Computed values

Crystal, Space group, System, Functional, Remark, Result
rhombohedral zirconium disulfide, "R3̄m, #166", -, rVV10, -, calculated E_g^dir 1.472 eV
tetragonal CuFe₈MnNi₂Pd₄, "I4/mmm, #139", -, PET-OMat-S (machine-learned potential), -, "polycrystalline shear modulus in the Voigt-Reuss-Hill approximation 69.40 GPa; E_VRH 173.9 GPa; Γ-point frequency of the computational cell's topmost phonon branch 264.8 cm^-1; energy of mixing ΔE_mix (reference states: MnFe₄Pd₂Ni and CuFe₄Pd₂Ni, both in space group P4/mmm) 13.38 meV per atom; Voigt-Reuss-Hill Poisson ratio ν_VRH 0.253; longitudinal wave velocity of the polycrystalline aggregate 4.817 km s⁻¹"
rhombohedral AsScTeY(112̄0) surface, "R3m, #160", 10.0 Å thick film, r2SCAN+D3(BJ)-ATM, -, γ_surf 1.21 J m-2
trigonal Pt₂Se₃Te₃Ti, "P3m1, #156", "Cl substituting for Te (site 3 of 3), sublattice concentration 1/12", r2SCAN+rVV10, doubtful: it includes the strain energy of another functional's geometry, substitution energy -0.10 eV
Al₂Co₂Ti, -, "film, in (100) orientation,, about 11 Å thick, with germanium in place of the outermost aluminum", GGA-PBEsol, -, magnetization M 0.16 μB per atom
rhombohedral Al₆Cu₇, "R3̄m, #166", "Ag substituting for Cu (12-fold site), sublattice concentration 1/28", r2SCAN meta-GGA, doubtful, substitution energy 0.82 eV
AgCaCuSi₂, -, "film, in (100) orientation,, about 8 Å thick, with cadmium in place of the outermost silver", GGA-PBEsol, -, average nearest-neighbor distance 2.522 Å; separation of the outermost nuclei along the surface normal 6.832 Å; distance from a substituted site to the nearest host atom in the film 2.571 Å
tetragonal AlGaPd(100) surface, "I4mm, #107", 6.7 Å thick film, HSE06 hybrid DFT, -, electron work function 4.66 eV
hexagonal AlC₂Hf₄Se, "P6̄m2, #187", "Te substituting for Se, sublattice concentration 1/4", r2SCAN+SOC, -, density of states within about 0.4 eV of the Fermi energy 0.230 states/eV per atom
hexagonal CrIr₆V, "P6̄m2, #187", -, SCAN, -, density of states within about 0.4 eV of the Fermi energy 0.593 states/eV per atom
monoclinic Al₃In₄P₅Sb₂, "Cm, #8", "neutral In vacancy (site 3 of 4), 42-atom supercell", M06-SX, doubtful, net spin magnetization integrated over the cell 1 μB
triclinic As₇GaIn₇P, "P1, #1", -, HSE06 hybrid DFT, -, calculated maximum gap around the Fermi energy 0.532 eV; calculated energy of the lowest unoccupied state relative to the highest occupied state 0.532 eV
monoclinic Ge₂Pd₃Pt, "C2/c, #15", "Si substituting for Ge, sublattice concentration 1/8", GGA-PBEsol, -, a-axis lattice constant 7.581 Å; lattice constant b 12.72 Å; lattice parameter c 5.370 Å; mean distance between the dopant and its 9 nearest neighbours 2.545 Å; atomic volume change ΔΩ/Ω_0 -0.615 %
tetragonal Hf₃Te₂, "I4/mmm, #139", "Ti substituting for Hf (10-fold site), 6.67% Ti doping", N12, -, density of states within about 0.4 eV of the Fermi energy 0.629 states/eV per atom
hexagonal As₂RhSc₆, "P6̄2m, #189", -, r2SCAN meta-GGA, -, a-axis lattice constant 7.385 Å; lattice parameter c 3.838 Å; calculated density 4.787 g/cm³; average nearest-neighbor distance 2.798 Å; separation of the closest pair of atoms 2.669 Å
monoclinic F₅GaHf, "C2/c, #15", "Nb substituting for Hf, sublattice concentration 1/4", DD-RSH-CAM, -, calculated energy of the lowest unoccupied state relative to the highest occupied state 5.841 eV; net spin magnetization integrated over the cell 1 μB
HfAu2Al, Fm-3m, -, DFT-LDA, -, density of states within about 0.4 eV of the Fermi energy 0.307 states/eV per atom
ScFeC2, P4/nmm, "(100) surface, 9.9 Å film", MGGAC, -, density of states within about 0.2 eV of the Fermi energy 0.309 states/eV per atom; spin polarization near the Fermi level -19.67 %; largest atomic spin magnetic moment 2.958 μB
rhombohedral Cl₆NbRb(112̄0) surface, "R3̄m, #166", 14.4 Å thick film, HSE12s, -, calculated E_g^dir 3.345 eV
orthorhombic zinc metatitanate(010) surface, "Cmc2₁, #36", 6.8 Å thick film, HISS, -, EA 3.18 eV
SnGe9Si6, R3m, "neutral Ge vacancy (site 8 of 9), 48-atom cell, from the pure elements", GGA-PBEsol, doubtful, formation energy 2.23 eV
tetragonal FeMoNiPt(100) surface, "I4̄m2, #119", 5.4 Å thick film, BEEF-vdW, -, electron work function 4.83 eV
rhombohedral tin carbide, "R3̄m, #166", "Sb substituting for Sn, sublattice concentration 1/14", GGA-PBEsol, -, substitution energy 1.12 eV
trigonal Ir₂O₆Sr, "P3̄1m, #162", -, GGA-PBEsol, -, density of states within about 0.4 eV of the Fermi energy 0.719 states/eV per atom; spin polarization near the Fermi level 1.92 %; largest atomic spin magnetic moment 0.277 μB
monoclinic Ni₅Pt₆Si, "C2/m, #12", "Ag substituting for Ni (site 3 of 3), sublattice concentration 1/15", GGA-PBEsol, -, spin polarization near the Fermi level -32.72 %; largest atomic spin magnetic moment 0.698 μB
tetragonal Au₂GaLaSi(100) surface, "P4/nmm, #129", 4.3 Å thick film, BLYP, -, electron work function 3.36 eV
TiCrIr6, P-6m2, "neutral C interstitial, 24-atom cell, from the pure elements", HSE06 hybrid DFT, doubtful: it includes the strain energy of another functional's geometry, formation energy 1.76 eV
monoclinic Nb₂PtS₄Se₂, "C2/m, #12", "free-standing 2D crystal, 1-layer", SevenNet-l3i5 (machine-learned potential), doubtful: it includes the strain energy of another functional's geometry, enthalpy of formation -0.77 eV atom⁻¹
Bi₃Mn₂, -, "film, in (0001) orientation,, about 9 Å thick, with chromium in place of the outermost manganese", GGA-PBEsol, -, density of states within about 0.2 eV of the Fermi energy 0.824 states/eV per atom; spin polarization near the Fermi level 15.05 %; largest atomic spin magnetic moment 3.904 μB
tetragonal Hf₃MgPd₄, "P4/mmm, #123", "neutral Hf-on-Pd antisite, 32-atom supercell, elemental reference states", MACE-MPA-0 (machine-learned potential), -, formation energy 1.90 eV
tetragonal AlLa₉Sn₂, "P4/mmm, #123", "neutral Al-on-La antisite (site 1 of 4), 24-atom supercell, elemental reference states", GGA-PBEsol, -, formation energy -0.34 eV
monoclinic Pb₇S₅Se₂, "C2/m, #12", "In substituting for Pb (site 1 of 4), sublattice concentration 1/21", HSE06 hybrid DFT, doubtful: it includes the strain energy of another functional's geometry, substitution energy 0.74 eV